Simulation summary

Crystal & Symmetry & Case & Functional & Result \\
\hline
(11$\bar{2}$0)-oriented rhombohedral Sc$_{4}$Au$_{2}$CuGa surface & #166 & film thickness 9.4 Å & r2SCAN & avg. NN distance r$_{NN}$ 2.756 Å; vertical distance between the film's topmost and bottommost nuclei 7.367 Å; minimum distance between any two atoms 2.691 Å \\
TaWMo4Al2 & R-3m & (11-20) surface, 8.9 Å film & r2SCAN & avg. NN distance r$_{NN}$ 2.660 Å; vertical distance between the film's topmost and bottommost nuclei 6.919 Å; minimum distance between any two atoms 2.574 Å \\
CsRbCaCl$_{4}$ & - & film with its surfaces parallel to the (100) planes, thickness of about 8 Å, with substitution of the outermost Ca by Ba & PBEsol & avg. NN distance r$_{NN}$ 2.943 Å; thickness d from the bottommost to the topmost atom 8.608 Å; substituent–host nearest-neighbor distance in the film 2.930 Å \\
Fe2AgAl3 & P4/mmm & (101) surface, 10.9 Å film & PBEsol & avg. NN distance r$_{NN}$ 2.442 Å; vertical distance between the film's topmost and bottommost nuclei 9.957 Å; minimum distance between any two atoms 2.265 Å \\
(001)-oriented monoclinic NiCr$_{2}$S$_{4}$ surface & #12 & film thickness 15.4 Å & PBEsol & avg. NN distance r$_{NN}$ 2.213 Å; vertical distance between the film's topmost and bottommost nuclei 14.61 Å; minimum distance between any two atoms 2.069 Å \\
ZrPd7As2 & I4/mmm & (100) surface, 6.1 Å film & r2SCAN & avg. NN distance r$_{NN}$ 2.550 Å; vertical distance between the film's topmost and bottommost nuclei 4.146 Å; minimum distance between any two atoms 2.466 Å \\
(100)-oriented tetragonal CsNaHgTe$_{2}$ surface & #119 & film thickness 9.5 Å & HSE06 & avg. NN distance r$_{NN}$ 3.038 Å; vertical distance between the film's topmost and bottommost nuclei 11.50 Å; minimum distance between any two atoms 2.741 Å \\
(100)-oriented orthorhombic Rb$_{3}$AuSn$_{4}$ surface & #59 & film thickness 14.1 Å & HSE06 & avg. NN distance r$_{NN}$ 3.070 Å; vertical distance between the film's topmost and bottommost nuclei 13.63 Å; minimum distance between any two atoms 2.794 Å \\
(100)-oriented tetragonal Ta$_{4}$AlGe surface & #97 & film thickness 9.4 Å & r2SCAN & avg. NN distance r$_{NN}$ 2.609 Å; vertical distance between the film's topmost and bottommost nuclei 7.373 Å; minimum distance between any two atoms 2.556 Å \\
(100)-oriented monoclinic Pb$_{3}$S$_{2}$Se surface & #11 & film thickness 14.6 Å & r2SCAN & avg. NN distance r$_{NN}$ 2.818 Å; vertical distance between the film's topmost and bottommost nuclei 13.69 Å; minimum distance between any two atoms 2.686 Å \\
(10$\bar{1}$0)-oriented hexagonal La$_{3}$Au$_{2}$Ag$_{3}$ surface & #189 & film thickness 19.3 Å & r2SCAN & avg. NN distance r$_{NN}$ 3.012 Å; vertical distance between the film's topmost and bottommost nuclei 17.80 Å; minimum distance between any two atoms 2.879 Å \\
(001)-oriented monoclinic CsI$_{4}$ surface & #14 & film thickness 5.1 Å & r2SCAN & avg. NN distance r$_{NN}$ 3.091 Å; vertical distance between the film's topmost and bottommost nuclei 4.798 Å; minimum distance between any two atoms 2.819 Å \\
trigonal Ga$_{2}$SeS & #164 & free-standing 2D crystal, 3L & r2SCAN+D3(BJ) & avg. NN distance r$_{NN}$ 2.393 Å; thickness d from the bottommost to the topmost atom 20.55 Å; mean interlayer distance 7.942 Å \\
(11$\bar{2}$0)-oriented trigonal WCoNi$_{2}$Si$_{5}$ surface & #156 & film thickness 7.5 Å & r2SCAN & avg. NN distance r$_{NN}$ 2.293 Å; vertical distance between the film's topmost and bottommost nuclei 5.762 Å; minimum distance between any two atoms 2.246 Å \\
FeCoNi2 & P-3m1 & (10-10) surface, 4.3 Å film & PBEsol & avg. NN distance r$_{NN}$ 2.381 Å; vertical distance between the film's topmost and bottommost nuclei 2.990 Å; minimum distance between any two atoms 2.316 Å \\
Ta4CN3 & P-6m2 & (11-20) surface, 7.4 Å film & r2SCAN & avg. NN distance r$_{NN}$ 2.129 Å; vertical distance between the film's topmost and bottommost nuclei 5.749 Å; minimum distance between any two atoms 2.028 Å \\
(100)-oriented tetragonal PtNi$_{4}$Cu$_{4}$ surface & #139 & film thickness 11.4 Å & PBEsol & avg. NN distance r$_{NN}$ 2.458 Å; vertical distance between the film's topmost and bottommost nuclei 9.960 Å; minimum distance between any two atoms 2.443 Å \\
(10$\bar{1}$0)-oriented trigonal Nb$_{6}$CN$_{2}$ surface & #162 & film thickness 4.6 Å & r2SCAN & avg. NN distance r$_{NN}$ 2.059 Å; vertical distance between the film's topmost and bottommost nuclei 2.955 Å; minimum distance between any two atoms 2.013 Å \\
Ba3GeO & Pnma & (001) surface, 7.4 Å film & HSE06 & avg. NN distance r$_{NN}$ 2.720 Å; vertical distance between the film's topmost and bottommost nuclei 6.434 Å; minimum distance between any two atoms 2.453 Å \\
(11$\bar{2}$0)-oriented hexagonal Hf$_{4}$AuGaN$_{2}$ surface & #187 & film thickness 8.0 Å & r2SCAN & avg. NN distance r$_{NN}$ 2.301 Å; vertical distance between the film's topmost and bottommost nuclei 6.882 Å; minimum distance between any two atoms 2.078 Å \\
(001)-oriented orthorhombic Ti$_{3}$Ga surface & #59 & film thickness 10.2 Å & r2SCAN & avg. NN distance r$_{NN}$ 2.719 Å; vertical distance between the film's topmost and bottommost nuclei 8.736 Å; minimum distance between any two atoms 2.671 Å \\
Y4ZnGa3 & Imm2 & (010) surface, 10.7 Å film & r2SCAN & avg. NN distance r$_{NN}$ 2.803 Å; vertical distance between the film's topmost and bottommost nuclei 8.520 Å; minimum distance between any two atoms 2.592 Å \\
HfAu5 & C2/m & (100) surface, 8.8 Å film & r2SCAN & avg. NN distance r$_{NN}$ 2.823 Å; vertical distance between the film's topmost and bottommost nuclei 7.377 Å; minimum distance between any two atoms 2.796 Å \\
SrZnSb2 & I4/mmm & (100) surface, 4.4 Å film & r2SCAN & avg. NN distance r$_{NN}$ 2.872 Å; vertical distance between the film's topmost and bottommost nuclei 7.492 Å; minimum distance between any two atoms 2.626 Å \\